Calculated properties

Crystal & Space group & Functional & Remark & ω_max(Γ) [cm⁻¹] \\
\hline
MgYAu4Zn2 & R-3m & PBEsol & without LO-TO splitting & 295 \\